BaLaMg4Cu18 (P-6m2) (compare: mixture) was studied in LDA, where its band gap calculated within the local density approximation equals 0.00 eV.
RuCa3LiO6 (R-3c) was studied in HSE06, where its calculated band gap E_g equals 2.85 eV.
The (011) surface of BaNi2P4 (Immm) (no spin) was studied in r2SCAN, where its surface energy per unit area equals 0.88 J/m^2.
Within r2SCAN, RbNaHo2O4 (P-6m2) is found to have a compression modulus of 92 GPa.